crystal; symmetry; system; method; remark; result
W₂C (ditungsten carbide); P3̄1m, #162; antimony dopant on a carbon site (Sb_C), lowest of the nonequivalent sites, elemental-reference or zero-vacancy-energy bounds for the rich limits, equilibrium with other compounds disregarded; PBEsol on r²SCAN geometries; not checked against measurements; "solution energy of Sb under W-rich conditions, relative to bulk Sb 7.26 eV; solution energy of Sb under C-rich conditions, relative to bulk Sb 7.47 eV"
a-InGaZnO₄ at a low density of 5.53 g/cm³; -; "Zn atom (bonded to 5 O; 3.67 Å from the defect) at interstitial H (charge +1; as a hydroxyl; nearest metals Ga at 2.3 Å, Zn at 2.4 Å, Zn at 2.5 Å, Zn at 2.5 Å and Ga at 2.9 Å)"; LAK on r²SCAN geometries; "such values missed their lab check; a learned potential made the glass"; ⁶⁷Zn quadrupolar coupling constant C_Q -27.5 MHz
Si₀.₅Ge₀.₅(100)-2×1 capped with one Cl per dimer atom; -; "etch step (*Ge)(*Si)SiCl2 + Cl(g) → (*Ge)SiCl3 + *Si• (Cl• breaking the Si-Si back bond; once the site has reacted with 1 Cl2), periodic surface cell, 1.22 nm² in area"; HSE06-D3(BJ)//r²SCAN+rVV10; "not checked against measurements; includes the strain of a crowded layer; one random arrangement of the alloy; the path was followed in a higher electronic state; without the halogen atom's spin-orbit coupling"; ΔE_rxn (separated reactants → product) -2.52 eV
zinc-blende CdTe; F-43m; Ta on Cd's site, net spin 1 μB at charge +2 and 2 μB at charge +1; r2SCAN; such values missed their lab check; "E(q = +2, Req of q = +1) − E(q = +2, Req of q = +2) 0.21 eV; S (q = +2, from the q = +1 geometry) 15; energy of the effective phonon mode at charge +2, 1D configuration coordinate for the +2/+1 transition 13 meV; E(q = +1, Req of q = +2) − E(q = +1, Req of q = +1) 0.22 eV; S (q = +1, from the q = +2 geometry) 15; energy of the effective phonon mode at charge +1, 1D configuration coordinate for the +2/+1 transition 14 meV"
diffusion of the interstitial C along the coincidence interface of tetragonal MoSi2(110) with Si-terminated 3C-SiC(111); -; matched at 4:9 surface cells, rotated by 0.1°, SiC strained by -2% and -2.3%; PBEsol; "the same calculation in r2SCAN missed its lab check; an idealized interface"; segregation energy relative to the same defect in bulk MoSi₂ (negative = favourable) -4.04 eV
N-decorated V_O near the interface between amorphous Al₂O₃ and monolayer WSe₂; -; within non-crystalline Al₂O₃, 1.7 Å from interface no. 1; TASK; "one site in one model; shallow levels aren't counted"; stable charge state across the band gap of monolayer WSe₂ -1 e
low-cristobalite SiO₂ (101) facet terminated by single silanols at 4.9/nm²; -; "Fe atom (in C5H5FeO3; bonded to 3 C, and to 2 O of the surface) of the adsorbed product of the step O-Fe(C5H5)* + O3 → O-Fe(C5H5O3)* (earlier: FeCp2 binds at O-H and loses Cp as CpH), coverage = 0.61/nm2"; r²SCAN on r²SCAN+rVV10 geometries; the product may have lower forms; "net Bader charge of the iron atom in the ground state 1.06 e; ground-state spin moment on the iron atom 2.11 Bohr magnetons"
amorphous oxide with a metal composition of In:Ga:Zn = 1:1:2; -; Zn atom (bonded to 4 O at 1.90 to 2.13 Å), quenched structure 8, no defects; r²SCAN with semicore states; "such values missed their lab check; a learned potential made the glass"; ⁶⁷Zn quadrupolar coupling constant C_Q 30.4 MHz
orthorhombic lead zirconate; -; cadmium dopant on a zirconium site (Cd_Zr); DD-RSH-CAM; a further charge may be stable; "highest stable charge state 0.00 e; lowest stable charge state -2 e"
homogeneous gas-phase protolytic reaction between SiH₂I₂ and CH₃CH₂OH producing SiH₂IOCH₂CH₃ and HI; -; -; r²SCAN-D4//ωB97X-D3(BJ); -; ΔHr(T = 298 K) -29.5 kJ mol⁻¹
V_Ga near the interface of SiO₂ on polar Al₀.₂₅Ga₀.₇₅N surfaces; -; 5.8 Å into the Al₀.₂₅Ga₀.₇₅N from interface 1, the metal face, (0001), of Al₀.₂₅Ga₀.₇₅N against SiO₂, site bonded to 4 N; HISS; "one site in one model; a metastable level in HSE06; the defect moves or rebonds away from this site; a broken-symmetry spin state; the same calculation in HSE06 missed its lab check"; thermodynamic charge transition level ε(+2/+1) referenced to the Al₀.₂₅Ga₀.₇₅N valence band maximum 0.48 eV
Si(111), with one OH on each top Si atom; -; ordered monolayer of the aminosilane C8H21NSi (O-H* + R-SiMe2(NMe2) → O-SiMe2R* + HNMe2, R = butyl); r²SCAN+rVV10 on rev-vdW-DF2 geometries; "not checked against measurements; a small difference, which magnifies errors"; "differential reaction energy per molecule from 2.23 to 2.61 molecules/nm² (negative = favorable) -1.0 eV; differential reaction energy per molecule from 2.61 to 3.13 molecules/nm² (negative = favorable) 0.9 eV"
HfZrO₄ (HZO); P2₁, #4; chromium in an interstitial position (Crᵢ), alloy with ordered site occupancies; r²SCAN with HSE06 band edges; "a lower state may be missing; a further charge may be stable"; "highest stable charge state 5 e; lowest stable charge state -2 e"
rutile germanium dioxide; P4₂/mnm, #136; cadmium dopant on a germanium site (Cd_Ge), charge 0, spin 1, about D2h symmetry, nucleus: O with 3 Ge at 1.87 to 1.91 Å, 4.44 Å from the atom with the most spin, mean of 8 alike; r²SCAN on HSE06 geometries; -; "¹⁷O quadrupole coupling constant 7.57 MHz; local spin population from Voronoi analysis 0.024 electrons"
amorphous In-Ga mixed oxide with a molar In-to-Ga ratio of 3:1; -; "O atom (bonded to 3 In; to 4 In without the defect; 2.73 Å from the defect) at an O vacancy with one H 3.2 Å away (charge -1; as H on metal; the missing O was bonded to 4 In; the metals nearest to the vacant site are In at 1.8 Å, In at 1.8 Å, In at 2.4 Å, In at 3.8 Å and In at 3.8 Å)"; LAK on r²SCAN geometries; "such values missed their lab check; a learned potential made the glass; metals trap two of the electrons, and in HSE06 such forms are almost never as stable as charge +1"; C_Q(¹⁷O) 4.60 MHz
fivefold-coordinated site on the α-AlF₃ (011̄2) surface; -; reaction Al(OiPr)3* → Al vacancy + Al(OiPr)3(g) at a top Al atom (originally bonded to 5 F), periodic surface cell, 1.92 nm² in area; rev-vdW-DF2//r²SCAN+rVV10; "not checked against measurements; a state may be metastable"; energy change on desorption of the etch product 4.58 eV